the gas-phase reaction GaMe2(NHMe) → GaHMe2 + HN=CH2 was studied in ωB97M(2)//PBE0-D3(BJ) (remark: not checked against measurements), where its reaction enthalpy at 298 K equals 158.9 kJ/mol.
A Zn atom (bonded to 4 O at 1.94 to 2.00 Å) in amorphous mixed oxide of indium, gallium and zinc in the atomic proportions 2:1:1 (defect-free, quenched sample 1) was studied in LAK on r²SCAN geometries (remark: such values missed their lab check; a learned potential made the glass), where its quadrupole coupling C_Q of ⁶⁷Zn equals 17.4 MHz.
An O atom (bonded to 2 Ga and 1 Zn; 2.96 Å from the defect) at an O vacancy holding one H (charge -1; as H on metal; the missing O was bonded to 1 In, 1 Ga and 1 Zn; nearest metals Zn at 1.6 Å, Ga at 2.1 Å, In at 2.7 Å, In at 3.6 Å and In at 3.7 Å) in InGaZnO4 (amorphous, low density, 5.24 g/cm³) was studied in r²SCAN (remark: not checked against measurements; a learned potential made the glass; metals trap two of the electrons, and in HSE06 such forms are almost never as stable as charge +1; includes a lasting rearrangement of the glass; without the cell's charged background, about 0.2 eV higher per unit of positive charge; with the core hole its sign may differ), where its initial-state O 1s binding-energy shift (relative to its element's mean in the defect-free film) equals 0.50 eV and its initial-state O 1s binding-energy shift (relative to the same atom without the defect) equals 0.09 eV.
Within HISS + transition-state theory with r²SCAN prefactors, an O vacancy in amorphous Ga-Zn oxide (Ga:Zn = 2:1) (168-atom sample no. 4) (remark: a learned potential made the glass; not checked against measurements) is found to have a log10 of the defect's diffusivity in cm²/s (charge +2, at 100 °C) of -21.8, a log10 of the defect's diffusivity in cm²/s (charge +2, at 200 °C) of -17.5, a log10 of the defect's diffusivity in cm²/s (charge +2, at 300 °C) of -14.8 and a log10 of the defect's diffusivity in cm²/s (charge +2, at 400 °C) of -12.8.
Within HISS, an a-Al2O3/a-In3GaZn2O8 heterojunction (interface 2) (remark: one small model of the interface; the same calculation in HSE06 missed its lab check) is found to have a valence band offset (VBM of amorphous In3GaZn2O8 less that of amorphous Al2O3) of 0.61 eV and a conduction band offset (CBM of amorphous Al2O3 less that of amorphous In3GaZn2O8) of 2.71 eV.
Within HISS, nitrogen substituting for oxygen in amorphous In2O3 (at an O site originally bonded to In at 2.12 Å, In at 2.15 Å, In at 2.17 Å, In at 2.47 Å) (remark: a learned potential made the glass; not checked against measurements, and a related check on crystals missed; one site in one model; includes a lasting rearrangement of the glass) is found to have a transition level below conduction band (+1/-1) of 0.59 eV and a transition level above valence band (+1/-1) of 2.37 eV.
the surface reaction H2* + Cl* → HCl* + H* on the Rh(111) surface was studied in harmonic transition-state theory on RPBE//rev-vdW-DF2 (remark: only an estimate, as no saddle converged), where its log10 of the forward rate constant in s⁻¹ (200 °C, per site at unit coverages) equals 1.7, its log10 of the forward rate constant in s⁻¹ (300 °C, per site at unit coverages) equals 3.7, its log10 of the forward rate constant in s⁻¹ (400 °C, per site at unit coverages) equals 5.0 and its log10 of the backward rate constant in s⁻¹ (300 °C, per site at unit coverages) equals 9.3.
Within r²SCAN, Mn at the Rh/SiO2 coincidence phase boundary, (111) plane of Rh against the O-terminated (0001) plane of α-quartz SiO2 (substituting for Rh 1.0 Å from the interface plane, one solute atom per 0.81 nm², matched at 13:4 surface cells, rotated by 13.9°, SiO2 strained by -1.5% and -1.5%) (remark: not checked against measurements; an idealized interface, with no sites tried inside the SiO2) is found to have a segregation energy from a substitutional site in bulk Rh (negative if bound) of -0.89 eV.
Interstitial P in rutile GeO2 [P42/mnm] (in the lowest form on its migration path) was studied in r²SCAN (remark: not checked against measurements), where its lowest principal value of the elastic dipole (positive if it expands the crystal) (charge +3, Fermi level at the valence band top) equals 29.9 eV, its middle principal value of the elastic dipole (positive if it expands the crystal) (charge +3, Fermi level at the valence band top) equals 31.0 eV and its highest principal value of the elastic dipole (positive if it expands the crystal) (charge +3, Fermi level at the valence band top) equals 35.5 eV.
A C atom (bonded to 3 H and Al; C-Al 1.96 Å) of intact adsorbed AlMe3 on a-HfO2 with OH coverage of 6.7 nm⁻² (coverage 0.84 per nm²) was studied in HSE06 ΔSCF on r²SCAN+rVV10 geometries (remark: its lab check passed, but had no case like this; one small patch, and a learned potential made the glass; a bond of the surface opens), where its core-level C 1s binding energy (from the vacuum level of the adsorbate-free surface, calibrated to one measured line) equals 287.81 eV.
Within r²SCAN, a complex of silicon-site aluminum and silicon-site magnesium in quartz (silica) [P3_221] (charge -1, C1 symmetry, local vibrational mode: the only one, an asymmetric O-O-Si stretch, in a phonon gap) (remark: its lab check passed, but had no case like this; may lie within the host's longitudinal optical band) is found to have an isotope shift of the harmonic wavenumber (¹⁸O in place of ¹⁶O at the defect's O) of -29.5 cm-1.
Within LAK on r²SCAN geometries, an O atom (bonded to 1 In, 1 Ga and 2 Zn; 3.83 Å from the defect) at interstitial H (charge -1; as H on metal; nearest metals In at 1.8 Å, Zn at 1.9 Å, Ga at 2.7 Å, In at 2.9 Å and In at 3.3 Å) in amorphous mixed oxide of indium, gallium and zinc in the atomic proportions 3:1:1 (remark: such values missed their lab check; a learned potential made the glass; usually not the lowest form at this charge; the sign means little, as η is near 1) is found to have a quadrupole coupling C_Q of ¹⁷O of -1.62 MHz.
Within r²SCAN+rVV10, Au 6-atom cluster supported on TiN(111) with a complete O layer occupying the next layer of N sites (lowest heaped or upright form) (remark: an idealized termination) is found to have a shortest Au-Au distance within the cluster of 2.58 Å, a shortest distance to a surface O atom of 2.29 Å, a net Bader charge on the cluster of 0.39 e, a net Hirshfeld spin moment on the cluster of 0.0 μB and an adhesion energy against the free cluster frozen in this shape (positive if bound) of 1.41 eV.
Within ωB97M-V//ωB97X-D3(BJ), gas-phase OAc elimination from Ir(OAc)⁺ leaving bare Ir⁺ (remark: not checked against measurements; a ground state's spin is unsure) is found to have a dissociation energy at 0 K of 4.52 eV.
Dichlorobis(cyclopentadienyl)hafnium adsorbed on W native oxide, modeled as a-WO3 with 4.1 OH/nm² (1.46 nm² cell) was studied in rev-vdW-DF2//r²SCAN+rVV10 (remark: not checked against measurements; one patch of a glass that a learned potential made), where its molecular adsorption energy (negative if bound) equals -0.89 eV.
Within r²SCAN, a Ga atom (bonded to 4 O; 3.66 Å from the defect) at an O vacancy holding one H (charge +1; as H on metal; the missing O was bonded to 3 Ga; nearest metals Ga at 1.9 Å, Ga at 2.2 Å, Ga at 2.3 Å, Ga at 3.3 Å and Ga at 3.7 Å) in amorphous form of Ga2O3 (remark: not checked against measurements; a learned potential made the glass; without the cell's charged background, about 0.2 eV higher per unit of positive charge; with the core hole its sign may differ) is found to have an initial-state Ga 1s binding-energy shift (relative to its element's mean in the defect-free film) of 0.04 eV and an initial-state Ga 1s binding-energy shift (relative to the same atom without the defect) of 0.15 eV.
Gallium-site sodium in wurtzite gallium nitride (charge +1, spin 3/2, about C3v symmetry, nucleus: Na with 4 N at 2.22 to 2.23 Å, part of the defect, 2.23 Å from the atom with the most spin) was studied in DD-PBE0 on HSE06 geometries (remark: the isotropic part lacks core polarization), where its isotropic ²³Na hyperfine coupling a equals -21.0 MHz and its axial ²³Na hyperfine coupling b (A∥ = a + 2b) equals -1.61 MHz.
Within r²SCAN-D4//ωB97X-D3(BJ), the gas-phase dissociation Co(MeCp)(CO)2 → Co(MeCp)(CO) + CO (remark: not checked against measurements; the double hybrid and the other functionals disagree) is found to have a bond dissociation energy at 0 K of 2.01 eV.
A surface F atom (bonded to Al; level with the adsorbate-free surface's top heavy atom; one of 5 alike) beside reacted AlCl3 (split into AlCl2 (on Al and F) and Cl (on Al)) on partially F-terminated AlN(0001) (three F to every four top Al atoms) (coverage 1.00 per nm²) was studied in PBEsol ΔSCF on r²SCAN+rVV10 geometries (remark: its lab check passed, but had no case like this; the slab has an unscreened polarization field; the slab's own field lowers the top's lines by roughly 0.55 eV against the substrate's; other products may be lower), where its core-level F 1s binding energy (from the vacuum level of the adsorbate-free surface, calibrated to one measured line) equals 690.05 eV.
Within ωB97M-V/C-PCM//B3LYP-D4, H2O2 + S(GeH3)(GeH2OH) → H2O + S(GeH3)(OGeH2OH) (in water) (undissociated molecules at 1 mol/L in pure water, no explicit solvent) (remark: checked against only a few measurements) is found to have a Gibbs energy of reaction at 25 °C of -171.5 kJ/mol.
Within HISS, an In dangling bond (backed by two As and one O) near the interface of HfO2 on In-terminated InAs(001) (0.2 Å into the InAs from interface 1, the upper cation-terminated (001) face of InAs against HfO2) (remark: one site in one model; shallow levels aren't counted) is found to have a stable charge across the gap of InAs of 1 e.
Within PBEsol ΔSCF on r²SCAN+rVV10 geometries, a Ti atom (in C6H18N3Ti; bonded to 3 N, and to O of the surface) of the adsorbed product of the step O-H* + Ti(NMe2)4 → O-Ti(NMe2)3* + HNMe2 on hydroxylated anatase TiO2(001), with 4.7 terminal OH per nm² (coverage 0.78 per nm²) (remark: its lab check passed, but had no case like this; the real surface's full reconstruction is left out; the product may have lower forms; less sure for a transition metal in a compound) is found to have a core-level Ti 2p3/2 binding-energy shift (relative to the substrate's own line) of -2.31 eV.
Within r²SCAN+rVV10 on rescaled rev-vdW-DF2 geometries, H out-diffusion at the Si-terminated tetragonal WSi2(112) surface (the most weakly bound atom of an adsorbed layer of 9.7 H atoms/nm² (8 per cell), with the others left on the surface, from its most stable site up to 2.15 Å deep to that on the surface) (remark: not checked against measurements) is found to have an overall barrier (without zero-point energy) of 0.48 eV.
Within ωB97M-V//ωB97X-D3(BJ), AlH(CH3)2 + N2H4 → AlH(NH2NH)(CH3) + CH4 (gas-phase protonolysis) is found to have a reaction enthalpy at 298 K of -104.4 kJ/mol, a Gibbs energy of reaction at 100 °C and 1 bar of -90.9 kJ/mol, a Gibbs energy of reaction at 200 °C and 1 bar of -87.8 kJ/mol, a Gibbs energy of reaction at 300 °C and 1 bar of -84.7 kJ/mol and a Gibbs energy of reaction at 400 °C and 1 bar of -81.8 kJ/mol.
the aqueous cleavage of the Ti-N bond of Ti(NH2)3-NHTi(NH2)3 (a cluster model of a nitrogen-rich nitride of Ti) by H2O2 (keeping its O-O bond) (3 further explicit waters, etchant at 1 mol/L, a path on which the metal first binds the new group) was studied in r²SCAN-D4/SMD//B3LYP-D4 (remark: this method missed its lab check; includes the metal's uptake of water; the metal may hold too few waters; forms with a further bridge, which can be much lower, were left out), where its Gibbs energy of the reactant complex relative to the separated reactants (25 °C) equals -361.2 kJ/mol, its Gibbs energy of the first intermediate relative to the separated reactants (with the bond whole and a new group other than water on the metal, 25 °C) equals -379.5 kJ/mol, its Gibbs energy of the second transition state relative to the separated reactants (H transfer, 25 °C) equals -384.9 kJ/mol, its Gibbs energy of the second intermediate relative to the separated reactants (with the bond whole and a new group other than water on the metal, 25 °C) equals -416.8 kJ/mol, its Gibbs energy of the third transition state relative to the separated reactants (Ti-N breaks, 25 °C) equals -379.8 kJ/mol and its Gibbs energy of the product complex relative to the separated reactants (25 °C) equals -483.7 kJ/mol.
Within ωB97M-V//ωB97X-D3(BJ), gaseous TiF2(NMe2) (name: (dimethylamido)difluorotitanium) (remark: a ground state's spin is unsure) is found to have a Ti 3d share of the extra electron's orbital in the relaxed anion of 91 %, a share of the extra electron's orbital in the relaxed anion that lies outside the free atoms' occupied shells of 5 % and a root-mean-square radius of the extra electron's orbital in the relaxed anion of 1.1 Å.
Within r²SCAN+rVV10, tetragonal (P42/nmc) ZrO2 with Bi on 6.25% of the cation sites and compensating vacancies on 1.56% of the O sites (stress-free, one quasi-random Zr30Bi2O63 cell) is found to have a volume per cation site of 34.05 Å³.
Within PBEsol on r²SCAN+rVV10 geometries, a rutile (110) TiO2/HfO2 SL (2 and 1 cation planes in turn, stress-free, space group P-1, the ideal rutile cell's axes a ≤ b) (remark: not checked against measurements; the rutile cell can't hold a distortion that may lower it) is found to have a mean Born effective charge of O along a of -2.76 e, a mean Born effective charge of O along b of -2.74 e and a mean Born effective charge of O along c of -3.37 e.
Within r²SCAN+rVV10, (Mg, Ti)-codoped w-GaN with Mg on 8.33% and Ti on 8.33% of cation sites ((0001) film at +2% biaxial strain, one quasi-random Ga40Mg4Ti4N48 cell) is found to have a mean Born effective charge of Ga (perpendicular to c) of 2.70 e, a mean Born effective charge of Ga (along c) of 2.82 e, a mean Born effective charge of Mg (perpendicular to c) of 1.87 e, a mean Born effective charge of Mg (along c) of 2.16 e, a mean Born effective charge of Ti (perpendicular to c) of 3.47 e and a mean Born effective charge of Ti (along c) of 3.99 e.
Sc-substituted wurtzite AlN (33.3% cation-site substitution) ((0001) film at -2% biaxial strain, one quasi-random Al32Sc16N48 cell) was studied in GGA-PBEsol (remark: the same calculation in r2SCAN+rVV10 missed its lab check), where its electromechanical coupling kt² equals 12.0 %.
Within ωB97M-V/SMD//B3LYP-D4, aqueous-phase Zr–O bond scission by HF + H3O⁺ in the ZrO2 model cluster Zr(OH)2F-OZr(OH)3 (3 further explicit waters, etchant at 1 mol/L, its parts already together, a path on which the metal first binds the new group) (remark: this method missed its lab check; the metal has fewer neighbors than in many solids, so may react far more easily than its film; the metal may hold too few waters; ωB97M-V's barriers on metals are below measured ones; forms with a further bridge, which can be much lower, were left out) is found to have a gas-phase electronic part of the Gibbs energy barrier at 25 °C of 84.8 kJ/mol, a continuum solvation part of the Gibbs energy barrier at 25 °C of -25.5 kJ/mol, a zero-point part of the Gibbs energy barrier at 25 °C of -2.6 kJ/mol, a thermal enthalpy part of the Gibbs energy barrier at 25 °C of -1.2 kJ/mol and an entropic (-TΔS) part of the Gibbs energy barrier at 25 °C of 2.9 kJ/mol.
the gas-phase dissociative ionization e⁻ + MoCl(OMe) → MoCl⁺ + OCH3 + 2 e⁻ was studied in CCSD(T)//ωB97X-D3(BJ) (remark: not checked against measurements), where its thermochemical threshold energy at 0 K equals 11.81 eV.